First-principles data

When Sn3Cd2SeTe4 (R3m) is calculated with DFT-r2SCAN (remark: doubtful: it includes the strain energy of another functional's geometry), the energy of formation is -0.3 eV per atom.
We ran HSE06+D3 on orthorhombic BiNO2F6 (Cmmm) (remark: doubtful: two programs disagree under rev-vdW-DF2) and found that its volume is 15 Å³ per atom.